[r2SCAN] BiGaPd₅ (No. 123): mean Bader atomic volume of palladium = 17.1 Å3, mean Bader atomic volume of gallium = 12.0 Å3, mean Bader atomic volume of bismuth = 22.4 Å3
[r²SCAN+rVV10] Cl₉SSb (No. 12): mean Bader atomic volume of antimony = 12.2 Å3, mean Bader atomic volume of sulfur = 14.2 Å3, mean Bader atomic volume of chlorine = 30.0 Å3
[r²SCAN+U] CuCrW2O8 (C2/c): mean Bader atomic volume of copper = 10.0 Å3, mean Bader atomic volume of chromium = 7.7 Å3, mean Bader atomic volume of tungsten = 8.9 Å3, mean Bader atomic volume of oxygen = 11.7 Å3
[r2SCAN] PtSn₆Sr₂ (No. 38): mean Bader atomic volume of strontium = 20.4 Å3, mean Bader atomic volume of platinum = 27.8 Å3, mean Bader atomic volume of tin = 32.0 Å3